PtCuAl3 (space group P3m1), (11-20) surface, 8.4 Å film / AM05 / density of states within about 0.2 eV of the Fermi level: 0.284 states/eV per atom
tetragonal SrAg4 (space group I4/mmm, #139) / v2-sregTM / density of states within about 0.2 eV of the Fermi level: 0.369 states/eV per atom
L12 TaRh3, (111)-oriented surface, thickness t = 13.3 Å / DFT (r2SCAN) / density of states within about 0.2 eV of the Fermi level: 0.757 states/eV per atom
monoclinic Sr2Ir2Sn (space group C2/c, #15), (100)-oriented surface, thickness t = 9.9 Å / DFT (r2SCAN) / density of states within about 0.2 eV of the Fermi level: 0.759 states/eV per atom
RuTlOCl4 (space group C2/m), sheet, 2 layers / optPBE-vdW / density of states within about 0.2 eV of the Fermi level: 0.415 states/eV per atom
tetragonal CoNiCuAl3 (space group P4mm, #99) / PBEsol+SOC / density of states within about 0.2 eV of the Fermi level: 0.329 states/eV per atom / largest spin moment on one atom: 0.384 μB / largest orbital moment on one atom, in size: 0.011 μB
tetragonal MgY2Ga2 (space group P4/mbm, #127), (100)-oriented surface, thickness t = 14.6 Å / DFT-LDA / density of states within about 0.2 eV of the Fermi level: 0.862 states/eV per atom
HfTaSi (space group P4/nmm), (100) surface, 9.5 Å film / hybrid DFT (HSE06) / density of states within about 0.2 eV of the Fermi level: 0.635 states/eV per atom